DFT results

[r²SCAN] orthorhombic ordered Sr0.75Ca0.25O (Cmmm): hole eff. mass (a direction) = 1.1 mₑ, hole eff. mass (c direction) = 1.2 mₑ, hole effective mass along b = 2.2 mₑ
[r²SCAN] orthorhombic Rb5Cd2Tl11 (Amm2): first-neighbor distance r(Cd–Cd) = 2.84 Å, first-neighbor distance r(Tl–Tl) = 3.13 Å, NN Cd–Tl separation = 3.24 Å, NN Rb–Tl separation = 3.71 Å
[r²SCAN] orthorhombic LaSc5Ru6 (Immm): ħω_p = 4.24 eV, rms electron group velocity at EF = 4.85 ×10⁵ m/s, ρ0λ product = 14.0 ×10⁻¹⁶ Ω m², minimum plasma energy ħω_p = 3.35 eV, maximum plasma energy ħω_p = 5.13 eV, ρλ along the most favorable axis = 10.1 ×10⁻¹⁶ Ω m²
[r²SCAN] Ti4AlCO2 (P63/mmc): electron occupation of the 3d subshell per titanium atom = 2.7, centroid of the occupied Ti 3d PDOS (EF = 0) = -2.72 eV, electron occupation of the 3p subshell per aluminum atom = 2.3, centroid of the occupied Al 3p PDOS (EF = 0) = -2.97 eV, electron occupation of the 2p subshell per carbon atom = 3.3, centroid of the occupied C 2p PDOS (EF = 0) = -4.22 eV
[r²SCAN] Nb4Pt5Sn5 (I-4): B/G ratio = 2.59, P-wave velocity VP = 4.61 km s⁻¹, shear sound velocity = 2.33 km s⁻¹, Debye velocity = 2.61 km s⁻¹, Debye temperature = 279 K, minimum lattice thermal conductivity κ_min = 0.67 W/(m·K)
[r2SCAN+U] Co3Mn3Nb2O16 (P1): Js = 0.46 T
[r2SCAN+rVV10] monoclinic Rb2Ag2ThTe4 (C2/m): mean atomic volume = 33.8 Å3/atom
[r²SCAN] SrZnSn (P63/mmc): absorptance averaged over the solar spectrum in the opaque limit = 50 %, T_lum (film thickness 10 nm) = 24 %, hyperbolic spectral bandwidth Δ(ħω) = 0.00 eV, interband ε2 averaged over 800–2500 nm = 11
[r²SCAN] tetragonal YbHfIr2 (P4/mmm): E_form = -0.92 eV per atom
[r²SCAN] rhombohedral V2W3Cr2 (R-3m): unscreened Drude plasma energy = 5.34 eV, lowest principal unscreened plasma frequency = 4.90 eV, lowest plasmon energy ħω_pl = 10.98 eV, absorptance averaged over the solar spectrum in the opaque limit = 37 %, T_lum (film thickness 10 nm) = 15 %, hyperbolic spectral bandwidth Δ(ħω) = 0.00 eV
[r²SCAN] CaPd2P2 (P4/nmm): NN Pd–P separation = 2.35 Å, NN Ca–P separation = 3.18 Å
[r2SCAN+U] SrCrSn2F8 (Pmmm): electron DOS effective mass = 4.3 mₑ, effective density of states for electrons at room temperature = 2.2e+20 cm⁻³, spacing of the two lowest conduction bands in the spin channel of the CBM = 0.23 eV, hole density-of-states effective mass = 22 mₑ, effective density of states for holes at room temperature = 2.5e+21 cm⁻³, ΔE to next VB (same spin) = 0.37 eV
[r2SCAN+rVV10] monoclinic CrRuSb6 (C2/m): main component Vzz of the EFG tensor at Cr = 2.26 ×10²¹ V/m², chromium electric field gradient (EFG) asymmetry parameter = 0.26, magnitude of CQ(Cr) = 8.18 MHz, maximum chromium nuclear quadrupole resonance (NQR) frequency = 4.14 MHz, main component Vzz of the EFG tensor at Ru = 2.48 ×10²¹ V/m², ruthenium electric field gradient (EFG) asymmetry parameter = 0.21
[r2SCAN+U+rVV10] trigonal FrBiMnCl6 (P312): effective density of states for holes at room temperature = 6.2e+20 cm⁻³, ΔE to next VB (same spin) = 0.00 eV, E_VBM − E_VBM(opposite spin) = 0.36 eV
[r2SCAN+rVV10] RbTaBr6 (F-43m): electron occupation of the 4p subshell per rubidium atom = 6.0, rubidium 4p band centre (filled states only, valence band top at zero) = -9.52 eV, electron occupation of the 5d subshell per tantalum atom = 3.4, electron occupation of the 4p subshell per bromine atom = 5.3, bromine 4p band centre (filled states only, valence band top at zero) = -1.71 eV
[r²SCAN] tetragonal FePt5Ag2 (I4/mmm): product of resistivity and electron mean free path along the least favourable axis = 20.0 ×10⁻¹⁶ Ω m², degree of transport spin polarisation = 39 %
[HSE] orthorhombic C18H14N2O5 (Cmc21): calculated band gap = 3.48 eV
[r²SCAN] Ca2Pt5Si3 (Ibam): NN Pt–Si separation = 2.33 Å, NN Ca–Pt separation = 3.09 Å
[r²SCAN] orthorhombic Nd3NbO7 (Cmcm): NN Nb–O separation = 1.99 Å, NN Nd–O separation = 2.30 Å
[r2SCAN+U+rVV10] monoclinic FeBAs2O6 (C2/c): main component Vzz of the EFG tensor at As = -25.2 ×10²¹ V/m², arsenic electric field gradient (EFG) asymmetry parameter = 0.10, magnitude of CQ(As) = 189 MHz, maximum arsenic nuclear quadrupole resonance (NQR) frequency = 94.8 MHz
[r²SCAN] Ti5Ge3C (P63/mcm): main component Vzz of the EFG tensor at Ge = -10.3 ×10²¹ V/m², germanium electric field gradient (EFG) asymmetry parameter = 0.90, magnitude of CQ(Ge) = 49.0 MHz, maximum germanium nuclear quadrupole resonance (NQR) frequency = 7.60 MHz, main component Vzz of the EFG tensor at C = -0.28 ×10²¹ V/m², carbon electric field gradient (EFG) asymmetry parameter = 0.00
[r2SCAN+rVV10] monoclinic La4GeTe2Se (P2/m): ε2^inter(3 eV) = 5.7, ε2^inter(5 eV) = 9.3
[r²SCAN] monoclinic Ni2MnSe4 (C2/m): E_form = -0.47 eV per atom
[r2SCAN+rVV10] Cs3P2 (C2/c): Js = 0.062 T, spin polarization at the Fermi level = -100 %
[r2SCAN+rVV10] monoclinic Ba2SiSe2S2 (P21/m): electron occupation of the 5p subshell per barium atom = 6.0, barium 5p band centre (filled states only, valence band top at zero) = -12.04 eV, electron occupation of the 3p subshell per silicon atom = 2.3, electron occupation of the 4p subshell per selenium atom = 5.0, selenium 4p band centre (filled states only, valence band top at zero) = -1.46 eV, electron occupation of the 3p subshell per sulfur atom = 5.0
[r²SCAN] monoclinic Na3CrZr2S6 (C2/m): magnitude of CQ(Zr) = 11.8 MHz, maximum zirconium nuclear quadrupole resonance (NQR) frequency = 3.44 MHz
[HSE] LaGaOSe2 (Pca21): calculated band gap = 2.61 eV
[r²SCAN] orthorhombic CaLaSi (Pnma): magnetization M = 0.33 Bohr magnetons per atom
[r2SCAN+U+rVV10] trigonal TlPbMn2Cl8 (P-3): magnitude of the Mn spin magnetic moment with spin-orbit coupling = 4.18 μ_B, net spin moment μS from a spin-orbit calculation = 9.00 μB per formula unit
[r²SCAN] HfGe(BO3)2 (R-3): elastic stiffness C15 = -2.3 GPa
[r²SCAN] ThCoSb (F-43m): conduction-band effective mass = 0.63 mₑ
[r²SCAN] hexagonal NbV2 (P63/mmc): mean atomic volume = 15.1 Å3/atom